DFT results

At the r2SCAN+rVV10 level, In1 Rb3 S3 (#12) shows a mean Bader charge on rubidium atoms of 0.81 e, a mean Bader charge on indium atoms of 1.25 e and a mean Bader charge on sulfur atoms of -1.23 e.

At the r²SCAN level, B2 In1 Zr2 (#65) shows a mean Bader charge on zirconium atoms of 1.42 e, a mean Bader charge on indium atoms of -0.75 e and a mean Bader charge on boron atoms of -1.04 e.

According to r²SCAN, Pd8 Sb2 Sc1 (#71) has a mean Bader charge on scandium atoms of 1.67 e, a mean Bader charge on palladium atoms of -0.36 e and a mean Bader charge on antimony atoms of 0.59 e.

At the r²SCAN level, Ca1 Rh1 Ru1 Si2 (#119) shows a mean Bader charge on calcium atoms of 1.42 e, a mean Bader charge on ruthenium atoms of -1.01 e, a mean Bader charge on rhodium atoms of -1.11 e and a mean Bader charge on silicon atoms of 0.35 e.

According to r²SCAN, B1 Mn6 P1 (#5) has a mean Bader charge on manganese atoms of 0.40 e, a mean Bader charge on boron atoms of -1.13 e and a mean Bader charge on phosphorus atoms of -1.27 e.

At the r²SCAN level, ZrRu4Si2 (Pnma) shows a mean Bader charge on zirconium atoms of 1.74 e, a mean Bader charge on ruthenium atoms of -0.78 e and a mean Bader charge on silicon atoms of 0.70 e.

At the r²SCAN level, Al9 Ca1 Pt2 (#141) shows a mean Bader charge on calcium atoms of 1.36 e, a mean Bader charge on platinum atoms of -4.25 e and a mean Bader charge on aluminum atoms of 0.79 e.

At the r²SCAN level, Ag2 Cr2 Rh1 S6 (#12) shows a mean Bader charge on silver atoms of 0.39 e, a mean Bader charge on chromium atoms of 1.41 e, a mean Bader charge on rhodium atoms of 0.64 e and a mean Bader charge on sulfur atoms of -0.71 e.